Calculated properties

Task: estimate the HSE06 result for In3Sb2 (space group P-3m1, trigonal).
Answer: D(E) averaged from about 0.2 eV below to about 0.2 eV above E_F 0.309 states/eV per atom

Q: What does r²SCAN+SOC give for Hf4InC2As (space group P-6m2, hexagonal)?
A: The D(E) averaged from about 0.2 eV below to about 0.2 eV above E_F is 0.367 states/eV per atom.

Q: What does HSE03 give for the (001) surface of Ta3Ga2N (space group P4132) (7.0 Å film)?
A: The D(E) averaged from about 0.2 eV below to about 0.2 eV above E_F is 0.398 states/eV per atom.

Q: What does r²SCAN give for the (100) surface of Y2Sc2Ge2N (space group I4/mmm) (4.3 Å film)?
A: The D(E) averaged from about 0.2 eV below to about 0.2 eV above E_F is 1.031 states/eV per atom.